DFT results

Calculations on C on Al's site next to N on O's site in alpha-Al2O3 (R-3c) (charge -1, spin 1/2, about C1 symmetry, nucleus: Al with 5 O at 1.87 to 1.99 Å and 1 N at 2.01 Å, 2.87 Å from the atom with the most spin) with HSE (remark: this charge is never the stable one; the isotropic part lacks core polarization) yield a smallest-magnitude principal value of the ²⁷Al hyperfine tensor of 35.6 MHz, a principal ²⁷Al hyperfine coupling of second-largest magnitude of 36.1 MHz and a largest-magnitude principal value of the ²⁷Al hyperfine tensor of 45.0 MHz.
Calculations on an aluminum antisite on the nitrogen site in AlN (charge 0, spin 1, about C3v symmetry, nucleus: Al with 4 N at 1.87 to 1.90 Å, 4.88 Å from the atom with the most spin, mean of 6 alike) with HSE (remark: the isotropic part lacks core polarization) yield a smallest-magnitude principal value of the ²⁷Al hyperfine tensor of 6.06 MHz, a principal ²⁷Al hyperfine coupling of second-largest magnitude of 6.18 MHz and a largest-magnitude principal value of the ²⁷Al hyperfine tensor of 8.51 MHz.